B2 LuRh | PBE | mass per unit volume: 12.15 g/cm^3 | decomposition energy (negative if stable): -138 meV/atom | atomisation energy per atom: 5.88 eV/atom | DOS at the Fermi level: 0.39 per eV per atom
Na4 O12 Si3 Sn2 (No. 167) | r2SCAN | mass per unit volume: 3.88 g/cm^3 | decomposition energy (negative if stable): 5 meV/atom | atomisation energy per atom: 5.25 eV/atom
strontium osmium oxide SrOsO5 (No. 57) | r2SCAN+rVV10 | mass per unit volume: 5.92 g/cm^3 | decomposition energy (negative if stable): 34 meV/atom | atomisation energy per atom: 5.26 eV/atom
radium zinc molybdenum oxide Ra2ZnMoO6 (No. 225) | r2SCAN | mass per unit volume: 8.45 g/cm^3 | decomposition energy (negative if stable): 11 meV/atom | atomisation energy per atom: 5.20 eV/atom
tetragonal sodium borohydride (No. 137) | r2SCAN | mass per unit volume: 1.17 g/cm^3 | decomposition energy (negative if stable): -84 meV/atom | atomisation energy per atom: 3.15 eV/atom [lab value: NaBH4 (Fm-3m): density 1.07 g/cm³]
Li-Re-Al compound LiRe2Al3 (No. 123) | r2SCAN+rVV10 | mass per unit volume: 8.92 g/cm^3 | atomisation energy per atom: 4.88 eV/atom | DOS at the Fermi level: 0.652 per eV per atom
thorium iridium boride ThIr3B2 (No. 191) | r2SCAN+rVV10 | mass per unit volume: 16.62 g/cm^3 | atomisation energy per atom: 7.71 eV/atom | DOS at the Fermi level: 0.30 per eV per atom
BaSeS (P4/mmm) | r2SCAN+rVV10 | mass per unit volume: 4.54 g/cm^3 | atomisation energy per atom: 4.26 eV/atom
Bi1 Cd1 Cl1 O2 (No. 11) | r2SCAN+rVV10 | mass per unit volume: 6.97 g/cm^3 | decomposition energy (negative if stable): -7 meV/atom | atomisation energy per atom: 3.61 eV/atom
GaHf11N12 (P3m1) | r2SCAN | mass per unit volume: 12.67 g/cm^3 | atomisation energy per atom: 7.20 eV/atom | DOS at the Fermi level: 0.147 per eV per atom
copper zinc sulfide Cu5Zn3S6 (No. 8) | r2SCAN | mass per unit volume: 4.87 g/cm^3 | decomposition energy (negative if stable): 23 meV/atom | atomisation energy per atom: 3.51 eV/atom | DOS at the Fermi level: 0.25 per eV per atom
Ge1 O4 Ti1 (No. 14) | r2SCAN | mass per unit volume: 5.16 g/cm^3 | decomposition energy (negative if stable): 45 meV/atom | atomisation energy per atom: 5.82 eV/atom
potassium sodium oxide KNaO (No. 62) | r2SCAN | mass per unit volume: 2.75 g/cm^3 | decomposition energy (negative if stable): 12 meV/atom | atomisation energy per atom: 2.84 eV/atom
Cs-Pt-Zn compound CsPt2Zn2 (No. 139) | r2SCAN+rVV10 | mass per unit volume: 10.32 g/cm^3 | decomposition energy (negative if stable): 337 meV/atom | atomisation energy per atom: 3.44 eV/atom | DOS at the Fermi level: 0.30 per eV per atom
cesium bismuth chloride CsBiCl6 (No. 148) | vdW-DF3-opt2 | mass per unit volume: 3.90 g/cm^3
Ba2MgH6 (P-3m1) | r2SCAN | mass per unit volume: 3.99 g/cm^3 | decomposition energy (negative if stable): -23 meV/atom | atomisation energy per atom: 2.77 eV/atom
F6 Hg4 S1 (No. 137) | r2SCAN | mass per unit volume: 8.57 g/cm^3 | decomposition energy (negative if stable): 5 meV/atom | atomisation energy per atom: 2.32 eV/atom
MgPtBi (F-43m) | r2SCAN | mass per unit volume: 10.53 g/cm^3 | atomisation energy per atom: 3.83 eV/atom | DOS at the Fermi level: 0.37 per eV per atom
As1 O5 Ta1 (No. 62) | r2SCAN | mass per unit volume: 5.05 g/cm^3 | atomisation energy per atom: 5.79 eV/atom
La-Cu-Pb compound La2Cu2Pb (No. 127) | r2SCAN | mass per unit volume: 8.22 g/cm^3 | decomposition energy (negative if stable): 90 meV/atom | atomisation energy per atom: 4.09 eV/atom | DOS at the Fermi level: 0.55 per eV per atom
Li-Ba-Pt compound Li2BaPt2 (No. 139) | r2SCAN | mass per unit volume: 8.63 g/cm^3 | decomposition energy (negative if stable): 63 meV/atom | atomisation energy per atom: 3.93 eV/atom | DOS at the Fermi level: 0.14 per eV per atom
calcium yttrium selenide Ca5Y2Se8 (No. 71) | r2SCAN | mass per unit volume: 4.10 g/cm^3 | decomposition energy (negative if stable): 9 meV/atom | atomisation energy per atom: 4.86 eV/atom
lanthanum copper hafnium sulfide La3CuHfS7 (No. 173) | r2SCAN | mass per unit volume: 5.07 g/cm^3 | decomposition energy (negative if stable): 127 meV/atom | atomisation energy per atom: 5.52 eV/atom | DOS at the Fermi level: 0.41 per eV per atom
zinc beryllium sulfide ZnBeS2 (No. 33) | r2SCAN | mass per unit volume: 3.42 g/cm^3 | decomposition energy (negative if stable): 14 meV/atom | atomisation energy per atom: 3.88 eV/atom
yttrium indium oxide Y3InO6 (No. 146), non-spin-polarized | r2SCAN | mass per unit volume: 5.47 g/cm^3 | atomisation energy per atom: 6.52 eV/atom
As2 H36 Mg15 Os6 (No. 44) | r2SCAN | mass per unit volume: 4.99 g/cm^3 | decomposition energy (negative if stable): 9 meV/atom | atomisation energy per atom: 3.21 eV/atom
silver bismuth tantalum oxide Ag2BiTaO6 (No. 148) | r2SCAN+rVV10 | mass per unit volume: 9.27 g/cm^3 | atomisation energy per atom: 4.89 eV/atom
antiperovskite MgNi3C | r2SCAN | mass per unit volume: 6.51 g/cm^3 | atomisation energy per atom: 4.77 eV/atom | DOS at the Fermi level: 0.96 per eV per atom
TaMoS4 (Pmma) | r2SCAN | mass per unit volume: 5.71 g/cm^3 | atomisation energy per atom: 5.31 eV/atom
sulvanite-type copper tantalum selenide | r2SCAN | mass per unit volume: 6.27 g/cm^3 | decomposition energy (negative if stable): -90 meV/atom | atomisation energy per atom: 4.32 eV/atom
Er2Ni2Ga (Immm) | r2SCAN | mass per unit volume: 9.79 g/cm^3 | decomposition energy (negative if stable): -16 meV/atom | DOS at the Fermi level: 0.54 per eV per atom
Rh-Ir compound Rh3Ir (No. 58) | PBE | mass per unit volume: 14.68 g/cm^3 | decomposition energy (negative if stable): 21 meV/atom | atomisation energy per atom: 6.12 eV/atom | DOS at the Fermi level: 1.36 per eV per atom